Calculated properties

WC in P-6m2, structure type WC, compressive load ∥ [10-10], other σij = 0 | DFT (r2SCAN) | Young's modulus (at small strain): 642 GPa